Simulation summary

Mn4CoAl5 [P4/mmm] by WC -> magnetic moment 0.93 μB/atom
V5Mn6Si [Cmmm] by r²SCAN (remark: doubtful) -> formation energy -0.30 eV/atom
Mn2Co5Pt [P4mm] by GGA-PBEsol -> calculated band gap 0.00 eV
Mg6STe5 [P3m1] by GGA-PBEsol -> volume 31.4 Å³/atom